Calculated properties

crystal & space group & functional & formation energy per atom [eV per atom] \\
\hline
TaWCN & Pmm2, No. 25 & r2SCAN meta-GGA & -0.65 \\
HfSnO4 & C2/m & RPBE & -2.35 \\